Computed values

According to DD-PBE0 on HSE06 geometries, Re replacing Al in wurtzite aluminum nitride (charge -1, spin 5/2, about C3v symmetry, nucleus: Al with 4 N at 1.88 to 1.90 Å, 5.3 Å from the atom with the most spin, mean of 6 alike) has a ²⁷Al quadrupolar coupling constant of 2.06 MHz and a Voronoi spin population of the atom of 0.003 electrons. According to PBEsol on HSE06 geometries, an Al vacancy defect complexed with a H interstitial in θ-alumina (charge -1, spin 1/2, on the Al site with 4 O at a mean 1.77 Å, about Cs symmetry, nucleus: Al with 6 O at 1.87 to 1.97 Å, part of the defect, 3.56 Å from the atom with the most spin) has a ²⁷Al quadrupolar coupling constant of 5.97 MHz and a Voronoi spin population of the atom of -0.001 electrons.